AgIn5, film with its surfaces parallel to the (010) planes, roughly 13 Å in thickness, outermost In sites occupied by Ga | DFT-PBEsol (remark: doubtful) | density of states within about 0.2 eV of the Fermi level: 0.434 states/eV per atom
LaFeSi2 (#63), (001) surface, 6.0 Å slab | DFT-PBEsol | density of states within about 0.2 eV of the Fermi level: 0.676 states/eV per atom | spin polarisation near the Fermi level: -32.26 % | largest spin moment on one atom: 1.791 μB
Zr3Pd2Al (#123), (110) surface, 8.5 Å slab | optB88-vdW | density of states within about 0.2 eV of the Fermi level: 1.190 states/eV per atom
Pt3Al2 (#194), (0001) surface, 6.5 Å slab | hybrid DFT (HSE06) (remark: doubtful) | density of states within about 0.2 eV of the Fermi level: 0.276 states/eV per atom
ZrFeNiSi2 (#119), (100) surface, 5.6 Å slab | hybrid DFT (HSE06) | density of states within about 0.2 eV of the Fermi level: 0.388 states/eV per atom | spin polarisation near the Fermi level: 34.99 % | largest spin moment on one atom: 2.607 μB
PtAg3Zn4 (#123), (110) surface, 8.2 Å slab | DFT-PBEsol (remark: doubtful) | density of states within about 0.2 eV of the Fermi level: 0.345 states/eV per atom
SnGeIn4Te8 (#12), isolated sheet, layer count 1 | rVV10 | density of states within about 0.2 eV of the Fermi level: 0.291 states/eV per atom
YWC2 (#62), (110) surface, 5.8 Å slab | WC | density of states within about 0.2 eV of the Fermi level: 0.363 states/eV per atom